Within r²SCAN+rVV10, the reaction O-WCl4* + SiH4 → O-WHCl3* + SiH3Cl (ligand swap with a co-reactant; following O-H* + WCl5 → O-WCl4* + HCl; the grafted W is bonded to one O and one OH of the surface) on α-cristobalite SiO2(101) with 4.9 single silanols per nm² (1.63 nm² cell) is found to have a d(W-H) of the new bond, product of 1.68 Å.